Computed values

DFT-r2SCAN gives ScTi₅Fe₆ in Immm an imaginary dielectric function ε2 (interband only) at 0.5 eV of 7.3, an imaginary dielectric function ε2 (interband only) at 0.75 eV of 3.2, an imaginary dielectric function ε2 (interband only) at 1 eV of 12, an imaginary dielectric function ε2 (interband only) at 1.25 eV of 21, an imaginary dielectric function ε2 (interband only) at 1.5 eV of 23 and an imaginary dielectric function ε2 (interband only) at 2 eV of 37.
r2SCAN+rVV10 gives Sr₆RhIr in C2/m an imaginary dielectric function ε2 (interband only) at 0.5 eV of 37, an imaginary dielectric function ε2 (interband only) at 0.75 eV of 34, an imaginary dielectric function ε2 (interband only) at 1 eV of 21, an imaginary dielectric function ε2 (interband only) at 1.25 eV of 15, an imaginary dielectric function ε2 (interband only) at 1.5 eV of 14 and an imaginary dielectric function ε2 (interband only) at 2 eV of 10.
DFT-r2SCAN gives Y2Ge in Cmcm an imaginary dielectric function ε2 (interband only) at 3 eV of 11 and an imaginary dielectric function ε2 (interband only) at 5 eV of 8.4.
DFT-r2SCAN gives MgRu₂Sb in Fm3̄m an imaginary dielectric function ε2 (interband only) at 3 eV of 14 and an imaginary dielectric function ε2 (interband only) at 5 eV of 6.5.